[r2SCAN] tetragonal YNi4In6 (I-42m): absorption cross section per unit volume of a small sphere in water from 400 to 700 nm = 11 μm²/μm³, absorption cross section per unit volume of a small sphere in water from 700 to 1350 nm = 4.0 μm²/μm³